First-principles data

r2SCAN meta-GGA run on ordered Na0.5Li0.5H3Si2O6 (Cc, #9) finished: Na–neighbour distance averaged over the 5 closest atoms = 2.366 angstrom